{"compound": "alpha-cristobalite SiO2 (101) surface, single silanol coverage 4.9 /nm²", "system": "reaction O-Mn(C5H5)* + H2O → O-Mn(OH)* + CpH (co-reactant's ligand exchange; following O-H* + MnCp2 → O-Mn(C5H5)* + CpH; the grafted Mn is bonded to one O and one OH of the surface), in-plane supercell area 1.63 nm²", "method": "transition-state theory on RPBE//r2SCAN+rVV10", "remark": "r2SCAN+rVV10 missed its lab check on barriers; a lower path may exist; the reference surface isn't in its lowest form; the reference surface relaxed to a lower form", "log10 of the reaction rate per free site in s⁻¹ from the gas at 1 Torr and 100 °C": -0.7, "log10 of the reaction rate per free site in s⁻¹ from the gas at 1 Torr and 200 °C": -0.2, "log10 of the reaction rate per free site in s⁻¹ from the gas at 1 Torr and 300 °C": 0.1, "log10 of the reaction rate per free site in s⁻¹ from the gas at 1 Torr and 400 °C": 0.4, "log10 k (s⁻¹) for barrier crossing from the adsorbed state, 100 °C": 7.7, "log10 k (s⁻¹) for barrier crossing from the adsorbed state, 200 °C": 8.8}
{"compound": "InN(0001) surface with spectator H adatoms away from the reaction site", "system": "reaction H2O(g) + C2H5* → OH* + C2H6(g) (exchange with a surface group; the molecule's H atom bonds to the surface group's C atom, and the rest of the molecule stays on the surface) at a surface In atom, θ(H) = 3/4, H adsorbed on a neighbouring In atom, in-plane cell area 1.30 nm²", "method": "transition-state theory on r2SCAN+rVV10", "remark": "not checked against measurements", "log10 of the reaction rate per free site in s⁻¹ from the gas at 1 Torr and 400 °C": 4.8, "log10 of the reaction rate per free site in s⁻¹ from the gas at 1 Torr and 550 °C": 4.4, "log10 of the reaction rate per free site in s⁻¹ from the gas at 1 Torr and 700 °C": 4.2, "log10 k (s⁻¹) for barrier crossing from the adsorbed state, 400 °C": 7.0, "log10 k (s⁻¹) for barrier crossing from the adsorbed state, 550 °C": 8.0, "log10 k (s⁻¹) for barrier crossing from the adsorbed state, 700 °C": 8.7}
{"compound": "(2×1) Ge(100) with one iodine atom chemisorbed on each atom of the surface dimers", "system": "etch step (*Ge)2(*GeI)GeI + H2O(g) → (*Ge)2(*GeI)Ge(OH) + HI(g) (H2O replacing I), A_cell = 1.28 nm²", "method": "transition-state theory on HSE06-D3(BJ)//r2SCAN+rVV10 with a CCSD(T) cluster correction", "remark": "r2SCAN+rVV10 missed its lab check on barriers", "log10 of the reaction rate per free site in s⁻¹ from the gas phase at 1 Torr and 25 °C": -17.3, "log10 of the reaction rate per free site in s⁻¹ from the gas phase at 1 Torr and 250 °C": -9.2, "log10 of the reaction rate per free site in s⁻¹ from the gas phase at 1 Torr and 600 °C": -4.8, "log₁₀ of the surface reaction rate constant k (s⁻¹) from the adsorbed state at 25 °C": -10.5, "log₁₀ of the surface reaction rate constant k (s⁻¹) from the adsorbed state at 250 °C": -1.0}
{"compound": "Si(110) with a monolayer of H (one on each outermost Si atom)", "system": "etch step (*Si)(*SiH)2Si• + BCl3(g) → (*Si)(*SiH)2SiCl + BCl2(g) (the dangling bond taking Cl from BCl3), A_cell = 1.25 nm²", "method": "transition-state theory on RPBE//r2SCAN+rVV10", "remark": "r2SCAN+rVV10 missed its lab check on barriers; semilocal DFT tends to lower or remove radicals' barriers", "log10 of the reaction rate per free site in s⁻¹ from the gas phase at 1 Torr and 25 °C": -20.9, "log10 of the reaction rate per free site in s⁻¹ from the gas phase at 1 Torr and 250 °C": -10.9, "log10 of the reaction rate per free site in s⁻¹ from the gas phase at 1 Torr and 600 °C": -5.4}
{"compound": "β-Si3N4(0001) with 6.0 Cl and 6.0 NH per nm²", "system": "etch step (*N)2(*NH)SiCl + HF(g) → (*N)(*NH)SiClF + *NH (HF breaking the Si-N back bond (to *N)), 1.50 nm² cell", "method": "transition-state theory on r2SCAN+rVV10", "remark": "this method missed its lab check on barriers; a higher saddle may lie on the way", "log10 of the reaction rate per free site in s⁻¹ from the gas phase at 1 Torr and 25 °C": -22.6, "log10 of the reaction rate per free site in s⁻¹ from the gas phase at 1 Torr and 250 °C": -12.0, "log10 of the reaction rate per free site in s⁻¹ from the gas phase at 1 Torr and 600 °C": -6.2, "log₁₀ of the surface reaction rate constant k (s⁻¹) from the adsorbed state at 25 °C": -16.6, "log₁₀ of the surface reaction rate constant k (s⁻¹) from the adsorbed state at 250 °C": -5.0}